First-principles data

Mn4Sb2O9 in P-3c1 was studied in r2SCAN+U, where its magnetic moment per atom equals 0.00 μB per atom. Within RPBE, the (001) Cu₆Au₃Ge surface in P2₁/m, no. 11 is found to have a *OH adsorption energy ΔE from RPBE of 0.33 eV, a chlorine adsorption energy calculated with the RPBE functional of -0.56 eV and a ΔE(*Cl) − ΔE(*OH) (GGA-RPBE) of -0.88 eV. Within HSE06, GaVSiO5 in Pnma is found to have an E_form of -2.58 eV atom⁻¹. Within r2SCAN, Ba₄PbSb₂ in I4̄2d, no. 122 is found to have a cell volume per atom of 42.6 Å3/atom. The Hᵢ defect in YScMg₁₄ in Cm, no. 8 was studied in r2SCAN, where its H–host binding energy for a single guest atom equals 1.07 eV, its volume change on inserting one H atom equals 0.8 Å^3 and its change in total magnetic moment of the cell on adding one H atom equals 1.07 Bohr magnetons. In experiments on Al0.5In0.5N (alloy, wurtzite, P63mc), the optical gap is 2.56 eV (film, sputtered on sapphire, degenerate n-type 10^20-10^21 cm-3, Burstein-Moss shifted). Within HSE06, InAlN2 in Cm is found to have a calculated VBM–CBM gap of 2.70 eV. FeTi2O6 in P42/mnm was studied in r2SCAN+U, where its calculated VBM–CBM gap equals 0.65 eV. Within r2SCAN, NaHf₂Ta₄Bi₂ in Amm2, no. 38 is found to have a cell volume per atom of 22.5 Å3/atom.